DFT results

Formula & Symmetry & Theory & Result \\
\hline
C20H22N4O6S2 & P-1 & r2SCAN+rVV10 & 24 component of the elastic stiffness tensor in Voigt notation 1.4 GPa; 25 component of the elastic stiffness tensor in Voigt notation 0.3 GPa; 26 component of the elastic stiffness tensor in Voigt notation 1.3 GPa; 34 component of the elastic stiffness tensor in Voigt notation -0.9 GPa; 35 component of the elastic stiffness tensor in Voigt notation 1.7 GPa; 36 component of the elastic stiffness tensor in Voigt notation 8.0 GPa \\
Au2SbTe & R3m & r2SCAN & average Bader volume per Au atom 21.9 Å³; average Bader volume per Sb atom 23.9 Å³; average Bader volume per Te atom 27.9 Å³ \\
InFeRh2 & P4/mmm & r2SCAN & interband imaginary permittivity ε″ at 3 eV 16; interband imaginary permittivity ε″ at 5 eV 6.1 \\
La2Pd4Ge3Sb & P-4m2 & r2SCAN & incompressibility 110 GPa \\
ZnAgPd6 & P4/mmm & r2SCAN & n(Pd 4d) per atom summed over filled states 9.4; occupied Pd 4d band center relative to the Fermi level -2.47 eV; n(Ag 4d) per atom summed over filled states 9.8; occupied Ag 4d band center relative to the Fermi level -4.41 eV; n(Zn 3d) per atom summed over filled states 10; occupied Zn 3d band center relative to the Fermi level -7.00 eV \\
CoCa2 & C2/m & r2SCAN+rVV10 & 11 component of the elastic stiffness tensor in Voigt notation 46.4 GPa; 12 component of the elastic stiffness tensor in Voigt notation 9.4 GPa; 13 component of the elastic stiffness tensor in Voigt notation 16.7 GPa; 22 component of the elastic stiffness tensor in Voigt notation 54.6 GPa; 23 component of the elastic stiffness tensor in Voigt notation 8.1 GPa; 33 component of the elastic stiffness tensor in Voigt notation 26.4 GPa \\
Rb2SiSe3 & C2/m & HSE06 & computed minimum direct energy gap 3.04 eV; computed SOC-corrected band gap 2.92 eV \\
SnP2H8Br6 & Fm-3m & r2SCAN + SOC & valence-band spin-splitting energy 0.00 meV; VB spin-splitting coefficient α 0.00 eV Å; conduction-band spin splitting 0.00 meV; linear spin-splitting coefficient of the conduction band 0.00 eV Å \\
K(H2)(SH) & Pmc21 & r2SCAN+rVV10 & mh* along a 0.63 m0; c-axis hole mass mh,c 2.4 m0 \\
MgZn2-type Mg2Dy & - & r2SCAN & interband imaginary permittivity ε″ at 0.5 eV 109; interband imaginary permittivity ε″ at 0.75 eV 59; interband imaginary permittivity ε″ at 1 eV 34; interband imaginary permittivity ε″ at 1.25 eV 19; interband imaginary permittivity ε″ at 1.5 eV 11; interband imaginary permittivity ε″ at 2 eV 9.9 \\
Ga4NiSc5 & P4/mmm & r2SCAN & electric field gradient Vzz at Ni -0.27 ×10²¹ V/m²; EFG asymmetry parameter η at the Ni site 0.00; Ni quadrupolar coupling magnitude 1.04 MHz; frequency of the uppermost Ni NQR line 0.521 MHz \\
GaZn6Ru2 & C2/m & r2SCAN & first-neighbor distance r(Ru–Ga) 2.48 Å; distance between nearest zinc atoms 2.54 Å \\
CaBi2O6Te & R3 & r2SCAN & conduction-band density-of-states effective mass 4.3 m0; electron effective density of states (Nc) at 300 K 2.2e+20 per cm³; spacing of the two lowest CBs 0.47 eV; hole effective mass mh* 1.2 m0; hole DOS effective mass 1.3 m0; valence band effective density of states Nv at 300 K 3.8e+19 per cm³ \\
C10H8O2 & P-1 & r2SCAN+rVV10 & first-neighbor distance r(C–H) 1.07 Å; distance between nearest carbon atoms 1.20 Å; first-neighbor distance r(C–O) 1.23 Å \\
HgO & I4/mmm & r2SCAN & ρλ along the worst axis 113 ×10⁻¹⁶ Ω m² \\
NiHf3Si3 & C2/m & r2SCAN & density of electronic states at εF 0.37 per eV per atom \\